- BaCuMnSe3 (space group Cmcm, orthorhombic): r2SCAN Se 4p orbital occupancy per atom 5.1, occupied Se 4p band center relative to the Fermi level -2.80 eV
- Tl6At5Br (space group C2/m): r2SCAN+rVV10 Tl 6s orbital occupancy per atom 2.0, occupied Tl 6s band centre relative to the VBM -4.48 eV, Tl 6p orbital occupancy per atom 1.0, At 6p orbital occupancy per atom 5.1, occupied At 6p band centre relative to the VBM -1.60 eV, Br 4p orbital occupancy per atom 5.4
- TiAg2 (space group P6/mmm, hexagonal): r2SCAN Ti 3d orbital occupancy per atom 2.9, occupied Ti 3d band center relative to the Fermi level -1.09 eV, Ag 4d orbital occupancy per atom 9.8, occupied Ag 4d band center relative to the Fermi level -5.06 eV
- IrGa3 (space group P42/mnm): r2SCAN Ir 5d orbital occupancy per atom 8.0, occupied Ir 5d band centre relative to the VBM -3.99 eV, Ga 4s orbital occupancy per atom 1.1, occupied Ga 4s band centre relative to the VBM -7.00 eV, Ga 4p orbital occupancy per atom 2.0, occupied Ga 4p band centre relative to the VBM -4.35 eV
- YAu2Ga2 (space group I4/mmm): r2SCAN Y 4d orbital occupancy per atom 1.9, occupied Y 4d band center relative to the Fermi level -2.65 eV, Au 5d orbital occupancy per atom 9.5, occupied Au 5d band center relative to the Fermi level -5.32 eV, Ga 4s orbital occupancy per atom 1.2, occupied Ga 4s band center relative to the Fermi level -6.65 eV
- Zn5Ga8Al (space group I-4, tetragonal): r2SCAN Zn 3d orbital occupancy per atom 10, occupied Zn 3d band center relative to the Fermi level -7.83 eV, Ga 4s orbital occupancy per atom 1.2, occupied Ga 4s band center relative to the Fermi level -6.33 eV, Ga 4p orbital occupancy per atom 2.4, occupied Ga 4p band center relative to the Fermi level -3.93 eV
- Y2Co4GaGe3 (space group P-4m2, tetragonal): r2SCAN Y 4d orbital occupancy per atom 2.1, occupied Y 4d band center relative to the Fermi level -2.71 eV, Co 3d orbital occupancy per atom 7.9, occupied Co 3d band center relative to the Fermi level -1.80 eV, Ga 4s orbital occupancy per atom 1.2, occupied Ga 4s band center relative to the Fermi level -6.84 eV
- Ta2Mo4Ga3C3 (space group C2/c, monoclinic): r2SCAN Ga 4p orbital occupancy per atom 2.2, occupied Ga 4p band center relative to the Fermi level -3.60 eV, C 2p orbital occupancy per atom 3.1, occupied C 2p band center relative to the Fermi level -5.59 eV
- Pd7GaAs2Te2 (space group I4/mmm): r2SCAN As 4s orbital occupancy per atom 1.7, occupied As 4s band center relative to the Fermi level -11.45 eV, As 4p orbital occupancy per atom 3.4, occupied As 4p band center relative to the Fermi level -3.71 eV, Te 5s orbital occupancy per atom 1.8, occupied Te 5s band center relative to the Fermi level -11.59 eV
- LaZnAl3 (space group I4mm, tetragonal): r2SCAN La 5d orbital occupancy per atom 2.4, occupied La 5d band center relative to the Fermi level -2.47 eV, La 4f orbital occupancy per atom 0.2, occupied La 4f band center relative to the Fermi level -1.62 eV, Zn 3d orbital occupancy per atom 9.9, occupied Zn 3d band center relative to the Fermi level -8.00 eV
- ordered NaI0.5Cl0.5 (space group R-3m, rhombohedral): r2SCAN+rVV10 I 5p orbital occupancy per atom 5.7, occupied I 5p band centre relative to the VBM -1.20 eV, Cl 3p orbital occupancy per atom 5.8, occupied Cl 3p band centre relative to the VBM -2.70 eV
- Au12Zn6Ge (space group R-3): r2SCAN Au 5d orbital occupancy per atom 9.8, occupied Au 5d band center relative to the Fermi level -4.81 eV, Zn 3d orbital occupancy per atom 10, occupied Zn 3d band center relative to the Fermi level -7.80 eV, Ge 4s orbital occupancy per atom 1.9, occupied Ge 4s band center relative to the Fermi level -7.96 eV
- CsCuPdF5 (space group Imma): r2SCAN+U F 2p orbital occupancy per atom 5.7, occupied F 2p band centre relative to the VBM -4.79 eV
- Rb2MgSnCl6 (space group Fm-3m, cubic): r2SCAN+rVV10 Rb 4p orbital occupancy per atom 6.0, occupied Rb 4p band centre relative to the VBM -10.21 eV, Sn 5s orbital occupancy per atom 1.9, occupied Sn 5s band centre relative to the VBM -4.33 eV, Sn 5p orbital occupancy per atom 1.3, Cl 3p orbital occupancy per atom 5.7
- WMo3Te2Se6 (space group P3m1): r2SCAN+rVV10 W 5d orbital occupancy per atom 5.0, occupied W 5d band centre relative to the VBM -3.39 eV, Mo 4d orbital occupancy per atom 5.3, occupied Mo 4d band centre relative to the VBM -2.97 eV, Te 5s orbital occupancy per atom 1.8, occupied Te 5s band centre relative to the VBM -11.37 eV
- CoP2O7 (space group P-1, triclinic): r2SCAN+U Co 3d orbital occupancy per atom 6.9, occupied Co 3d band centre relative to the VBM -3.73 eV, P 3p orbital occupancy per atom 1.1, occupied P 3p band centre relative to the VBM -5.41 eV, O 2p orbital occupancy per atom 4.9, occupied O 2p band centre relative to the VBM -3.09 eV
- Ti2W5 (space group R-3m, rhombohedral): r2SCAN Ti 3d orbital occupancy per atom 2.9, occupied Ti 3d band center relative to the Fermi level -1.61 eV, W 5d orbital occupancy per atom 5.0, occupied W 5d band center relative to the Fermi level -2.30 eV
- TlYTe2 (space group R-3m, rhombohedral): r2SCAN+rVV10 Tl 6s orbital occupancy per atom 1.9, occupied Tl 6s band centre relative to the VBM -5.46 eV, Tl 6p orbital occupancy per atom 1.0, Y 4d orbital occupancy per atom 1.8, Te 5s orbital occupancy per atom 1.7, occupied Te 5s band centre relative to the VBM -11.28 eV
- BaAuIn2Sn (space group Imm2, orthorhombic): r2SCAN Ba 5p orbital occupancy per atom 6.0, occupied Ba 5p band center relative to the Fermi level -13.95 eV, Au 5d orbital occupancy per atom 9.6, occupied Au 5d band center relative to the Fermi level -4.88 eV, In 5s orbital occupancy per atom 1.3, occupied In 5s band center relative to the Fermi level -5.34 eV
- MgMnB14 (space group Imma): r2SCAN Mn 3d orbital occupancy per atom 5.5, occupied Mn 3d band centre relative to the VBM -3.28 eV, B 2p orbital occupancy per atom 2.5, occupied B 2p band centre relative to the VBM -5.97 eV
- La2Co2Ag (space group Cmmm): r2SCAN La 5d orbital occupancy per atom 2.4, occupied La 5d band center relative to the Fermi level -1.88 eV, La 4f orbital occupancy per atom 0.2, occupied La 4f band center relative to the Fermi level -1.46 eV, Co 3d orbital occupancy per atom 7.8, occupied Co 3d band center relative to the Fermi level -2.04 eV
- AgCuGa2Te2Se2 (space group C2, monoclinic): r2SCAN+rVV10 Ga 4p orbital occupancy per atom 1.8, Te 5s orbital occupancy per atom 1.7, occupied Te 5s band centre relative to the VBM -11.54 eV, Te 5p orbital occupancy per atom 4.4, occupied Te 5p band centre relative to the VBM -3.01 eV, Se 4p orbital occupancy per atom 4.6
- Hf6Zr2Fe (space group P-62m, hexagonal): r2SCAN Hf 5d orbital occupancy per atom 3.0, occupied Hf 5d band center relative to the Fermi level -1.73 eV, Zr 4d orbital occupancy per atom 3.2, occupied Zr 4d band center relative to the Fermi level -1.56 eV, Fe 3d orbital occupancy per atom 6.9, occupied Fe 3d band center relative to the Fermi level -1.80 eV
- KScPuCl6 (space group P-31c, trigonal): r2SCAN+U K 3p orbital occupancy per atom 5.9, occupied K 3p band centre relative to the VBM -15.39 eV, Sc 3d orbital occupancy per atom 1.4, occupied Sc 3d band centre relative to the VBM -5.48 eV, Pu 6d orbital occupancy per atom 1.0, occupied Pu 6d band centre relative to the VBM -5.82 eV